Calculated properties

| Compound | System | Theory | Hf–O distance to the leaving group [Å] | Imaginary frequency magnitude [cm⁻¹] |
|---|---|---|---|---|
| the third transition state in the aqueous cleavage of the Hf-O bond of Hf(OH)3-OHf(OH)3 (a cluster model of HfO2) by oxalic acid | 3 further explicit waters, etchant at 1 mol/L, a path on which the metal first binds the new group; at this point: Hf-O breaks | B3LYP-D4/C-PCM | 2.972 | 70 |